Calculated properties

Compound  Case  Functional  Remark  Distance of closest approach at 1000 eV [angstrom]  Distance of closest approach at 3000 eV [angstrom]
isolated B⁰–Y⁰ atom pair  lowest state found, impact parameter b = 0, vs. Ecm  scalar-relativistic ωB97M-V  not checked against measurements  0.3742  0.2273